First-principles data

## Cu2S (P43212), +0.5% uniaxial strain along [110]
PET-OMat-S (machine-learned potential) results
min. optical phonon freq. at Γ (imag. as negative): 48.16 1/cm

## tetragonal potassium sodium chloride (K4NaCl5) (#87), under 2 GPa
PBE results
min. optical phonon freq. at Γ (imag. as negative): 68.02 1/cm
ε∞ (isotropic average): 2.420
directionally averaged long-wavelength refractive index: 1.556
birefringence n∥ − n⊥ relative to the optic axis: 0.001